Computed values

According to r²SCAN, amorphous Sn₀.₄₆Mg₀.₂₁Ga₀.₁₈In₀.₁₅O₁.₆₂₅ (remark: a learned potential made the glass) has a total dielectric constant (electronic + ionic) of 13.2.
According to r2SCAN with HSE06's shift, amorphous C50Si30H14B6 at 2.181 g/cm³ (remark: a learned potential made the glass; this method failed a lab check: refractive index) has a real part of the refractive index at 633 nm of 2.451.
At the r²SCAN level, amorphous Hf35Ti29Al20Si16 oxide (remark: a learned potential made the glass) shows a total dielectric constant (electronic + ionic) of 15.1.
According to r2SCAN+rVV10, amorphous Ge₃₇Sb₁₄Se₁₀Te₃₉ (remark: a learned potential made the glass) has a mass density (ρ) of 5.540 g/cm3, a Young's modulus of 28.8 GPa, a mean coordination of 2.97, an average bond length of 2.709 Å and a formation energy per atom (E_form) of 0.0199 eV atom⁻¹.
According to r2SCAN+rVV10, amorphous Si₀.₆₂B₀.₃₁Y₀.₀₇O₁.₈₁ (remark: a learned potential made the glass) has a mass density (ρ) of 2.331 g/cm3, a Young's modulus of 53.1 GPa, a mean cationic coordination number ⟨CN⟩ of 3.85, an average bond length of 1.631 Å and a formation energy per atom (E_form) of -2.90 eV atom⁻¹.
According to a learned potential, amorphous As₁₅Se₈₅ has a mass density (ρ) of 4.136 g/cm3, a number of atoms per unit volume of 31.79 atoms/nm³ and a mean coordination number ⟨r⟩ of 2.152.
At the r2SCAN+rVV10 level, amorphous Si₀.₈₇Ba₀.₁₃OxNy (N/(N+O) = 0.55) (remark: a learned potential made the glass) shows a mass density (ρ) of 3.256 g/cm3, a Young's modulus of 123 GPa, a mean cationic coordination number ⟨CN⟩ of 4.47, an average bond length of 1.974 Å and a formation energy per atom (E_form) of -1.91 eV atom⁻¹.
At the r2SCAN+rVV10 level, amorphous Al₀.₇₄Si₀.₁₈B₀.₀₈OxNy (N/(N+O) = 0.34) (remark: a learned potential made the glass) shows a mass density (ρ) of 2.960 g/cm3, a Young's modulus of 165 GPa, a mean cationic coordination number ⟨CN⟩ of 4.17, an average bond length of 1.787 Å and a formation energy per atom (E_form) of -2.41 eV atom⁻¹.
According to r2SCAN with HSE06's shift, amorphous Ga₀.₄₄Zn₀.₃₅Ge₀.₂₁O₁.₄₃ (remark: a learned potential made the glass) has a real part of the refractive index at 633 nm of 1.893.
At the r2SCAN with HSE06's shift level, amorphous Si₀.₅₇Al₀.₂₃Ge₀.₂O₁.₈₈₅ (remark: a learned potential made the glass) shows a calculated band gap energy by the Tauc method of 5.85 eV and a real part of the refractive index at 633 nm of 1.535.
According to r²SCAN, amorphous Hf₀.₈₃Al₀.₁₇O₁.₉₁₅ (remark: a learned potential made the glass) has a total dielectric constant (electronic + ionic) of 17.4.
At the r2SCAN+rVV10 level, amorphous Sn10Si5S85 (remark: a learned potential made the glass) shows a mass density (ρ) of 2.538 g/cm3, a Young's modulus of 14.5 GPa, a mean coordination of 2.38, an average bond length of 2.231 Å and a formation energy per atom (E_form) of -0.120 eV atom⁻¹.
At the r²SCAN level, amorphous Hf₀.₆Lu₀.₂₈Y₀.₁₂O₁.₈ (remark: a learned potential made the glass) shows a total dielectric constant (electronic + ionic) of 18.4.
At the r2SCAN+rVV10 level, amorphous Sn₀.₄₉Ga₀.₄In₀.₁₁O₁.₇₄₅ (remark: a learned potential made the glass) shows a mass density (ρ) of 6.179 g/cm3, a Young's modulus of 125 GPa, a mean cationic coordination number ⟨CN⟩ of 5.40, an average bond length of 2.022 Å and a formation energy per atom (E_form) of -1.85 eV atom⁻¹.
According to r²SCAN, amorphous In₀.₅₆Sn₀.₃₈Ge₀.₀₆O₁.₇₂ (remark: a learned potential made the glass) has a total dielectric constant (electronic + ionic) of 14.8.
According to r²SCAN, amorphous Hf₀.₇La₀.₃OxNy (N/(N+O) = 0.31) (remark: a learned potential made the glass) has a total dielectric constant (electronic + ionic) of 24.4.